Formula & Space group & System & Method & Result \\
\hline
MgGe2I6 & C2/m & sheet, 1 layer & r2SCAN+rVV10 & electron affinity χ 3.35 eV \\
rhombohedral SrTiSb$_2$ & R$\bar{3}$m, no. 166 & - & WC & calculated band gap 0.00 eV \\